Q: What does r²SCAN+rVV10 give for hexagonal V₂AlC (0001) covered by tetragonal HfSiS (001)?
A: The W_sep is 2.95 J/m2, the shortest interfacial contact distance is 2.35 Å and the Φ(film) − Φ(substrate) is -0.15 eV.

Q: What does r2SCAN give for TiGa3 on CdS(0001)?
A: The interfacial energy is 0.55 J/m2.

Q: What does r²SCAN+rVV10 with HSE06 band edges give for cubic MgAl₂O₄ (111) with an orthorhombic Tl₂BeF₄ (100) overlayer?
A: The band offset VBM(film) − VBM(substrate) is -0.64 eV and the band offset CBM(film) − CBM(substrate) is -2.85 eV.

Q: What does r²SCAN+rVV10 with HSE06 band edges give for cubic Li₂S (110) with a rhombohedral RbLaO₂ (101̄4) overlayer?
A: The band offset VBM(film) − VBM(substrate) is -0.92 eV and the band offset CBM(film) − CBM(substrate) is -0.50 eV.

Q: What does HSE06 with spin–orbit coupling give for the interface of In₀.₂₅Ga₀.₇₅P₀.₃₇₅Sb₀.₆₂₅ with AlPSb (Sb fraction 0.6875) on AlP₀.₃₁₂₅Sb₀.₆₈₇₅(110)?
A: The band offset VBM(first layer) − VBM(second layer) is 0.367 eV and the calculated bandgap of the second layer is 1.377 eV.

Task: estimate the r²SCAN+rVV10 result for tetragonal BPO₄ (100) covered by trigonal Ta₂C (0001) (remark: this method failed a lab check: work of separation).
Answer: W_sep 1.04 J/m2

Task: estimate the r²SCAN+rVV10 result for wurtz-kesterite Ag₂ZnSiS₄ (010) covered by orthorhombic In₄Se₃ (010).
Answer: W_sep 0.27 J/m2, shortest interfacial contact distance 2.56 Å and dipole-induced potential shift at the interface -0.45 eV

Q: What does HSE06 with spin–orbit coupling give for the interface of InAlP (In fraction 0.4375) with In₀.₂₅Al₀.₇₅As₀.₁₂₅P₀.₈₇₅ on GaAs(001)?
A: The band offset CBM(second layer) − CBM(first layer) is -0.123 eV, the band offset VBM(first layer) − VBM(second layer) is -0.033 eV, the calculated bandgap of the first layer is 2.177 eV and the calculated bandgap of the second layer is 2.021 eV.